According to r²SCAN, hexagonal Ge₃C (11-20) (P-6m2) (9.0-Å-thick slab) (remark: doubtful: it includes the strain energy of another functional's geometry) has an E_surf of -0.1 J/m2.

At the GGA-PBE level, chlorine replacing selenium (site 2 of 2) in monoclinic Pb₅S₂Se₃ (C2/m) (doped with 11.1% chlorine) shows a cell parameter a of 14.28 Å, a b-axis length of 4.345 Å, a c-axis length of 10.76 Å, a mean distance between the dopant and its 6 nearest neighbours of 3.213 Å and a relative variation of the volume per atom of 0.503 %.

According to MEAM (force field), TiN (001) (6.3-Å-thick slab) has an E_surf of 1.8 J/m2.

According to r2SCAN+D3(BJ), orthorhombic GeSiO₄ (Cmmm) has an average volume per atom of 8 A^3/atom.

At the PET-OMAD-S (machine-learned potential) level, trigonal MoWN₂ (P3m1) shows a formation energy per atom of -0.3 eV per atom.

Experiment gives undoped ZnF2 (P42/mnm) a band gap of 7.0 eV. According to r2SCAN+rVV10, gold replacing zinc in rutile ZnF₂ (P4₂/mnm) (substituted fraction x = 1/8) has a calculated maximum bandgap in the neighbourhood of the Fermi energy of 1.089 eV and a calculated HOMO-LUMO gap of 1.089 eV.

At the PBE+D3(BJ) level, a 2D sheet of trigonal MoSeTe (P-3m1) (4 monolayers) shows a hole effective mass (harmonic mean over directions) of 0.743 m0.

According to GGA-PBE, tetragonal NiCoGeSi (110) (P4mm) (6.6-Å-thick slab) has a WF of 4.7 eV.